| Crystal | System | Theory | Remark | Result |
|---|---|---|---|---|
| clean Si(001)-(2×1) surface | band of the As-H stretch of AsH2 bonded to Ge (the higher in wavenumber of 2 such; one mode per cell) at the reacting site after the step AsH3(g) → AsH2* + H* (at neighbouring atoms of two dimers in one row (bare Ge and bare Ge)), 2.4 nm² cell | GGA-PBEsol | the product may have lower forms | harmonic wavenumber 2071 cm-1 |
| Q³ α-cristobalite SiO2(101) surface (4.9 SiOH nm⁻²) | band of the O-H stretch of weakly hydrogen-bonded OH bonded to Si (the lower in wavenumber of 2 such; one mode per cell) at the reacting site before the step Hf-O-H* + HfCl4 → Hf-O-HfCl3* + HCl (earlier: HfCl4 binds at O-H and loses Cl as HCl, then H2O replaces the grafted group's Cl with OH, releasing HCl (three times)), 1.6 nm² cell | GGA-PBEsol | such values missed their lab check in r2SCAN+rVV10 | harmonic wavenumber 3479 cm-1 |
| β-Si3N4(0001) functionalized with NH2 at 6.0/nm² and NH at 6.0/nm² | band of the free N-H stretch of hydrogen-bonded NH2 bonded to Hf and Si (one mode per cell) at the reacting site after the step N-H* + Hf(OMe)4 → N-Hf(OMe)3* + MeOH, 1.5 nm² cell | r2SCAN+rVV10 | such values missed their lab check in r2SCAN+rVV10; the product may have lower forms | harmonic wavenumber 3493 cm-1; harmonic wavenumber with D in place of H 2560 cm-1 |
| (-111) facet of monoclinic HfO2 hydroxylated to 2.3 terminal and 2.3 bridging OH sites per nm² | band of the antisymmetric Hf-O stretch of O bonded to three Hf (mixed with the skeletal bend at Hf bonded to seven O; antisymmetric Hf-O stretch of O bonded to two Hf; one mode per cell) at the reacting site after the step (O)2HfCl2* + H2O → (O)2HfCl(OH)* + HCl (earlier: HfCl4 binds at O-H and loses Cl as HCl, then the grafted group loses Cl as HCl to another O-H), 1.3 nm² cell | rev-vdW-DF2 | such values missed their lab check in r2SCAN+rVV10; the product may have lower forms | harmonic wavenumber 822 cm-1 |
| hydroxylated (0001) surface of α-Al2O3 at a bridging OH coverage of 15.3 nm⁻² | band of the O-H stretch of hydrogen-bonded OH bonded to two Al (one mode per cell) at the reacting site before the step O-H* + SiMe3(NMe2) → O-SiMe3* + HNMe2, 1.4 nm² cell | GGA-PBEsol | such values missed their lab check in r2SCAN+rVV10 | harmonic wavenumber 3403 cm-1 |
| bilayer-stepped 4H-SiC(000-1) surface covered with adsorbed hydrogen | loss peak (mostly the Si-H stretch of SiH bonded to three C) in the infrared difference spectrum (after less before, reacting groups only, field normal to the surface, 20 cm-1 line width) of the step H* + H* → H2(g) (at two neighbouring atoms of a step's edge (Si-H and Si-H); with very narrow terraces), 2.6 nm² cell | r2SCAN+rVV10 | the product may have lower forms | harmonic wavenumber 2137 cm-1 |
| magnesium oxide (MgO) | B–B complex (B_Mg–B_Mg), charge 0, C2 symmetry, local vibrational mode: the 2nd highest of 6, shared by the defect's B and B | r²SCAN | its lab check passed, but had no case like this; the structure may be metastable in r2SCAN | harmonic wavenumber 899 cm-1; harmonic wavenumber (¹⁰B in place of ¹¹B at both of the defect's B) 930 cm-1 |